compound  space group  system  theory  energy relative to the unstrained structure [meV per atom]  uniaxial normal stress (compression negative) [GPa]
MgZn$_{2}$O$_{3}$  P6$_{3}$mc  ε = +2.4% along [1$\bar{1}$00], all other strain components zero  rigid-ion Morse (force field)  4.082  4.574